Compound & Symmetry & Theory & Remark & Result \\
\hline
Co₃NiSi₈ & Cmmm & GGA-PBE & - & maximum distance from Ni to its first-shell neighbors 2.354 angstrom \\
AlLuO₃ & P-3m1 & GGA-PBEsol & - & mh* (harmonic average over directions) 0.965 m₀ \\
MoO3-II & P21/m & SCAN & doubtful: it includes the strain energy of another functional's geometry & total energy with respect to the Cmcm structure -21.28 meV per atom \\
Ti3Ta3Al2C4 & P3m1 & GGA-PBE & - & electronic density of states near the Fermi level (within about 0.4 eV) 0.362 states/eV per atom \\